Compound & System & Method & Remark & Surface stress along the cell's 5.75 Å edge (positive if tensile) [N/m] & Surface stress perpendicular to the cell's 5.75 Å edge (positive if tensile) [N/m] & Magnitude of the shear surface stress along the cell's 5.75 Å edge [N/m] \\
\hline
a free-standing (110) film of 4 cation layers cut from rutile (P42/mnm) GeO2 & 2×1 cell, with 1 × (3 O replaced by 2 N) on each face per 36 Å² cell & r2SCAN+rVV10 & not checked against measurements & -0.24 & 3.29 & 0.65 \\